| crystal | symmetry | system | theory | remark | E_vac − E_CBM [eV] |
|---|---|---|---|---|---|
| KZnP | P63/mmc | (11-20) surface, 8.1 Å film | HSE06 | - | 2.12 |
| rubidium cadmium tin chloride Rb2CdSnCl6 | R-3 | (10-10) slab, 8.7 Å thick | PBEsol | - | 3.41 |
| Ag2TeO3(001) surface | P21/c | 7.2 Å thick | r2SCAN | - | 3.18 |
| AlGa3N2As2(010) surface | Cm | 3.5 Å thick | PBEsol | - | 3.24 |
| Cd2PbSeTe2(010) surface | Cm | 11.3 Å thick | PBEsol | - | 3.61 |
| CeTeCl(001) surface | P4/nmm | 8.1 Å thick | HSE06 | doubtful | 4.59 |
| indium aluminum selenide InAlSe2 | C2/c | (001) slab, 22.1 Å thick | LDA | - | 4.35 |
| HfZr2S3Se3 | - | neutral Zr vacancy (site 2 of 2) in a sheet, 27-atom cell | LDA | doubtful | 5.23 |
| MgMoN2 | P63/mmc | (11-20) surface, 7.2 Å film | r2SCAN+D3(BJ) | - | 3.43 |
| tin germanide SnGe5 | P21/m | (001) slab, 10.1-Å-thick slab passivated with hydrogen | HISS | doubtful: this k-mesh is coarse for a metal | 4.02 |
| Sn2HfS4Se2 | C2/m | sheet, 1 layer thick | rVV10 | - | 5.78 |
| scandium telluride Sc2Te3 | C2/c | (010) slab, 18.3 Å thick | PBEsol | - | 4.64 |